## Co2Pd (Fd-3m, No. 227)
r²SCAN + SOC results
orbital moment per Co atom (M ∥ a): 0.064 μB
orbital moment per Pd atom (M ∥ a): 0.025 μB

## MoOI2 (C2/m, No. 12)
r²SCAN+U+rVV10 results
Drude plasma frequency: 2.70 eV
rms electron group velocity at EF: 7.92 ×10⁵ m/s
product of resistivity and mean free path: 54.1 ×10⁻¹⁶ Ω m²
smallest intraband plasma frequency: 0.04 eV
largest intraband plasma frequency: 4.67 eV
ρλ product along the best axis: 18.1 ×10⁻¹⁶ Ω m²